Simulation summary

Formula; Symmetry; Theory; Result
C13H16O2; P21; r2SCAN+rVV10; "electron effective mass m_n* (density of states) 8.0 mₑ; 300 K effective density of conduction-band states N_C 5.7e+20 cm⁻³; energy separation between the two lowest conduction bands 0.00 eV; m_h* 6.3 mₑ; valence band DOS mass 7.6 mₑ; N_v at room temperature 5.3e+20 cm⁻³"
Ca2NAt; P63/mmc; r2SCAN; "electron effective mass m_n* (density of states) 0.26 mₑ; 300 K effective density of conduction-band states N_C 3.4e+18 cm⁻³; energy separation between the two lowest conduction bands 1.64 eV; m_h* 0.70 mₑ; valence band DOS mass 1.2 mₑ; N_v at room temperature 3.2e+19 cm⁻³"
Ca3Ge(SO4)2(OH)6·3H2O; P63/mmc; r2SCAN; "electron effective mass m_n* (density of states) 0.55 mₑ; 300 K effective density of conduction-band states N_C 1e+19 cm⁻³; energy separation between the two lowest conduction bands 1.04 eV; m_h* 4.5 mₑ; valence band DOS mass 5.8 mₑ; N_v at room temperature 3.5e+20 cm⁻³"
Fr2AgAmBr6; Fm-3m; r2SCAN+rVV10; "electron effective mass m_n* (density of states) 3.4 mₑ; 300 K effective density of conduction-band states N_C 1.6e+20 cm⁻³; energy separation to the next conduction band of the same spin 2.66 eV; m_h* 2.1 mₑ; valence band DOS mass 3.2 mₑ; N_v at room temperature 1.4e+20 cm⁻³"
C8H5NO3; P21/c; r2SCAN+rVV10; "electron effective mass m_n* (density of states) 8.3 mₑ; 300 K effective density of conduction-band states N_C 6e+20 cm⁻³; energy separation between the two lowest conduction bands 0.00 eV; m_h* 5.4 mₑ; valence band DOS mass 6.3 mₑ; N_v at room temperature 3.9e+20 cm⁻³"
Ga11 La6 Nb1 O28; C2; r2SCAN; "electron effective mass m_n* (density of states) 3.3 mₑ; 300 K effective density of conduction-band states N_C 1.5e+20 cm⁻³; energy separation between the two lowest conduction bands 0.10 eV; m_h* 11 mₑ; valence band DOS mass 10 mₑ; N_v at room temperature 8.3e+20 cm⁻³"
Bi2 Eu2 K1 Rb1; P4mm; r2SCAN+rVV10; "electron effective mass m_n* (density of states) 0.46 mₑ; 300 K effective density of conduction-band states N_C 7.9e+18 cm⁻³; energy separation to the next conduction band of the same spin 0.14 eV; energy of the opposite-spin conduction band minimum above the CBM 0.06 eV; valence band DOS mass 40 mₑ; N_v at room temperature 6.4e+21 cm⁻³"
K4 O4 Ru1; I4/m; r2SCAN; "electron effective mass m_n* (density of states) 24 mₑ; 300 K effective density of conduction-band states N_C 2.9e+21 cm⁻³; energy separation to the next conduction band of the same spin 0.67 eV; valence band DOS mass 36 mₑ; N_v at room temperature 5.5e+21 cm⁻³; E(VB) − E(VB−1) in the spin channel of the valence-band maximum 0.00 eV"